At the r²SCAN+U+rVV10 level, BaMnSn₂F₈ (barium manganese tin fluoride) (P1̄) shows a mean Bader basin volume (Ba) of 23.3 Å³, a mean Bader basin volume (Mn) of 10.3 Å³, a mean Bader basin volume (Sn) of 20.5 Å³ and a mean Bader basin volume (F) of 13.9 Å³.

At the r²SCAN+rVV10 level, Tl₂Ca₂US₆ (thallium calcium uranium sulfide) (C2/m) shows a mean Bader basin volume (Tl) of 31.0 Å³, a mean Bader basin volume (Ca) of 13.4 Å³, a mean Bader basin volume (U) of 17.3 Å³ and a mean Bader basin volume (S) of 31.6 Å³.

According to r2SCAN meta-GGA, CaCu₆Sn₆ intermetallic (Immm) has a mean Bader basin volume (Ca) of 13.7 Å³, a mean Bader basin volume (Cu) of 14.5 Å³ and a mean Bader basin volume (Sn) of 23.2 Å³.

At the r2SCAN meta-GGA level, RhTaO₄ (rhodium tantalum oxide) (Cmmm) shows a mean Bader basin volume (Rh) of 11.7 Å³, a mean Bader basin volume (Ta) of 9.2 Å³ and a mean Bader basin volume (O) of 11.5 Å³.

According to r2SCAN meta-GGA, Y₄CNS₂ (P2/m) has a mean Bader basin volume (Y) of 14.2 Å³, a mean Bader basin volume (C) of 20.3 Å³, a mean Bader basin volume (N) of 17.9 Å³ and a mean Bader basin volume (S) of 25.8 Å³.

At the r²SCAN+U level, MnGa₂WO₈ (manganese gallium tungsten oxide) (Cmmm) shows a mean Bader basin volume (Mn) of 6.8 Å³, a mean Bader basin volume (Ga) of 6.9 Å³, a mean Bader basin volume (W) of 8.4 Å³ and a mean Bader basin volume (O) of 11.7 Å³.

According to r²SCAN+rVV10, GeNbTe (P4/nmm) has a mean Bader basin volume (Ge) of 16.9 Å³, a mean Bader basin volume (Nb) of 15.4 Å³ and a mean Bader basin volume (Te) of 33.4 Å³.

According to r²SCAN+rVV10, Fr₂LiAmBr₆ (francium lithium americium bromide) (Fm3̄m) has a mean Bader basin volume (Fr) of 43.0 Å³, a mean Bader basin volume (Li) of 3.9 Å³, a mean Bader basin volume (Am) of 20.3 Å³ and a mean Bader basin volume (Br) of 39.0 Å³.

At the r2SCAN meta-GGA level, Sc₃Pd₂CuIn₃ intermetallic (P6̄2m) shows a mean Bader basin volume (Sc) of 11.7 Å³, a mean Bader basin volume (Pd) of 24.9 Å³, a mean Bader basin volume (Cu) of 16.9 Å³ and a mean Bader basin volume (In) of 22.8 Å³.

According to r2SCAN meta-GGA, VRuIr₆ intermetallic (P4/mmm) has a mean Bader basin volume (V) of 8.5 Å³, a mean Bader basin volume (Ru) of 12.4 Å³ and a mean Bader basin volume (Ir) of 15.1 Å³.

According to r²SCAN+rVV10, In₂AlSe₄ (indium aluminum selenide) (I4̄2m) has a mean Bader basin volume (In) of 22.3 Å³, a mean Bader basin volume (Al) of 6.5 Å³ and a mean Bader basin volume (Se) of 36.8 Å³.

According to r²SCAN+rVV10, FrPt₂Se₃ (francium platinum selenide) (R3̄m) has a mean Bader basin volume (Fr) of 41.9 Å³, a mean Bader basin volume (Pt) of 21.0 Å³ and a mean Bader basin volume (Se) of 28.5 Å³.

At the r2SCAN meta-GGA level, Sc₁₂MgNi₆ intermetallic (Im3̄) shows a mean Bader basin volume (Sc) of 15.2 Å³, a mean Bader basin volume (Mg) of 34.7 Å³ and a mean Bader basin volume (Ni) of 24.9 Å³.

At the r2SCAN meta-GGA level, Fe₂Ni₅Rh₅ intermetallic (C2/m) shows a mean Bader basin volume (Fe) of 10.2 Å³, a mean Bader basin volume (Ni) of 10.9 Å³ and a mean Bader basin volume (Rh) of 14.8 Å³.

At the r²SCAN+rVV10 level, KCeVS₄ (potassium cerium vanadium sulfide) (P2₁/m) shows a mean Bader basin volume (K) of 21.2 Å³, a mean Bader basin volume (Ce) of 20.1 Å³, a mean Bader basin volume (V) of 10.1 Å³ and a mean Bader basin volume (S) of 31.3 Å³.

According to r²SCAN+U, BaCo₂Sn₄O₁₁ (barium cobalt tin oxide) (C2/c) has a mean Bader basin volume (Ba) of 23.1 Å³, a mean Bader basin volume (Co) of 10.2 Å³, a mean Bader basin volume (Sn) of 10.0 Å³ and a mean Bader basin volume (O) of 13.1 Å³.